First-principles data

Cl substituting for Al at the Σ7 (321)[-111] symmetric tilt grain boundary in CsCl-type RuAl, one solute atom per 1.00 nm² by GGA-PBEsol (remark: not checked against measurements) -> ΔE$_{seg}$ for the lowest-energy segregation site, bulk RuAl substitutional reference (negative = attractive) -0.91 eV
P21/c monoclinic phase of ZrO$_2$ with Y dopants on 3.12% of cation sites and Nb co-dopants on 3.12%, no applied stress, one SQS realization with cell contents Zr$_{30}$YNbO$_{64}$ by r²SCAN+rVV10 -> average QTAIM atomic charge of Y 2.24 e, average QTAIM atomic charge of Zr 2.68 e, average QTAIM atomic charge of Nb 2.88 e, average QTAIM atomic charge of O -1.34 e
amorphous InGaZnO4 of low density (4.75 g/cm³), O atom (bonded to 1 In, 1 Ga and 1 Zn; 3.85 Å from the defect) at interstitial H (charge +1; as a hydroxyl; nearest metals In at 2.5 Å, In at 2.5 Å, Zn at 2.6 Å, In at 2.7 Å and In at 2.7 Å) by HSE06 on r²SCAN geometries (remark: such values missed their lab check; a learned potential made the glass) -> C_Q(¹⁷O) 4.18 MHz
amorphous In-Ga-Zn-O (In:Ga:Zn = 2:1:1), O atom (neighbours Ga at 1.83 Å (which has 4 O), Zn at 1.92 Å (4 O), Zn at 1.98 Å (3 O); 2.83 Å from the defect) at interstitial H (charge -1; as H on metal; nearest metals Zn at 1.6 Å, In at 2.0 Å, In at 2.4 Å, Zn at 2.8 Å and Ga at 3.7 Å) by LAK ΔSCF on r²SCAN geometries (remark: not checked against measurements; a learned potential made the glass; usually not the lowest form at this charge; includes a lasting rearrangement of the glass; without the cell's charged background, about 0.2 eV higher per unit of positive charge) -> O 1s XPS binding energy shift vs. the mean over O atoms in the defect-free film -0.36 eV
homolytic cleavage of the Fe–Cl bond in gaseous FeCl by B2GP-PLYP-D3(BJ)//ωB97X-D3(BJ) (remark: not checked against measurements; a ground state's spin is unsure) -> D_0 3.39 eV
CH$_3$CH(CH$_3$)OH on Ru(0001) precovered with 1.3 ethylbenzene molecules per nm², 1.59 nm² cell, PhEt: ethylbenzene by optB88-vdW//rev-vdW-DF2 (remark: the same calculation in rev-vdW-DF2 missed its lab check on clean surfaces; the clean surface's cell may differ in width) -> change in adsorption energy relative to the clean surface (positive = weaker binding) 0.08 eV
gaseous AsCl2(NEt2), name: dichloro(diethylamino)arsine by ωB97X-D3(BJ) -> shortest As–Cl bond length (central atom to ligand) 2.177 Å, max. central atom-ligand distance d(As-Cl) 2.205 Å, d(As–N) 1.791 Å, Cl–As–Cl interatomic angle 96 deg, min ∠Cl-As-N 99 deg, maximum bond angle θ(Cl-As-N) 102 deg
Al (Fm-3m), free-standing 0.69 nm thick (111) film, 3 atomic layers, with 7.3 O atoms/nm² adsorbed in an ordered layer on the top face, 300 K, current along [1-21] by RPBE on rescaled r²SCAN geometries (remark: not checked against measurements) -> ballistic electrical conductance per unit transverse length 6.48 G₀/nm, ballistic conductance per unit cross-sectional area 0.714 ×10¹⁵ S/m², specific ballistic conductance (G/A) divided by its bulk value 0.481, conductivity normalised by its bulk value at the same constant τ 0.279, ballistic conductance relative to the clean film along the same crystal direction 0.596
Si(100)-(2×1), with one OH and one H on each dimer, and every OH on the same side of the row, full inhibitor layer of (dimethylamino)trimethylsilane (bound by SiMe3(NMe2) + H* → SiC3H9* + C2H7N), 1.18 nm² cell, 3.4 molecules per nm² by r²SCAN+rVV10 -> mean d_Si-O at the adsorbate-surface interface 1.66 Å, average Bader charge on each molecule's largest adsorbed fragment 0.84 e, shift in the slab cell's dipole moment on inhibitor coverage, relative to the uninhibited surface (positive end towards vacuum counted as positive) 0.23 e Å
a-Si$_3$N$_4$ slab terminated by NH$_2$ (4.3 nm⁻²) and NH (4.3 nm⁻²), benzaldehyde adsorbed, cell footprint 1.16 nm² by transition-state theory on ωB97M-V//r²SCAN+rVV10 (remark: not checked against measurements; one patch of a glass that a learned potential made; the slab has a lower form) -> Arrhenius E$_a$ for molecular desorption at 250 °C 0.73 eV, log10[k$_{des}$,mol (s⁻¹)] at 150 °C 8.5, log10[k$_{des}$,mol (s⁻¹)] at 250 °C 10.2, log10[k$_{des}$,mol (s⁻¹)] at 350 °C 11.3, log10[k$_{des}$,mol (s⁻¹)] at 450 °C 12.1
electron-attachment-induced dissociation of gaseous AgI into Ag⁻ and a neutral iodine atom by B2GP-PLYP-D3(BJ)//ωB97X-D3(BJ) (remark: not checked against measurements; includes a large, rough spin-orbit shift) -> reaction threshold energy from thermochemistry at 0 K 1.22 eV
gaseous TeHCl, name: chlorohydridotellurium by r²SCAN-D4//ωB97X-D3(BJ) (remark: not checked against measurements) -> IP_vert 8.82 eV, adiabatic IE 8.79 eV, E(neutral) − E(anion) with both at the neutral equilibrium geometry 0.77 eV, vertical photodetachment energy of the anion 2.74 eV